CaVO2 (R-3m); r²SCAN+DMFT at 600 K, paramagnetic; largest long-time local moment (z component, paramagnetic DMFT) 2.91 μB
orthorhombic ErNiO3 (erbium nickelate) (#62), double counting: fixed, bands: r2scan, kelvin: 600; r²SCAN+DMFT at 600 K with a fixed double counting, paramagnetic (remark: 4f moments left out); largest long-time local moment (z component, paramagnetic DMFT) 1.44 μB; largest instantaneous local magnetic moment along one axis from DMFT 1.66 μB
rhombohedral Rh5Sr6O15 (#155), double counting: fixed, bands: r2scan, kelvin: 600; r²SCAN+DMFT at 600 K with a fixed double counting, paramagnetic; largest long-time local moment (z component, paramagnetic DMFT) 0.77 μB; largest instantaneous local magnetic moment along one axis from DMFT 1.42 μB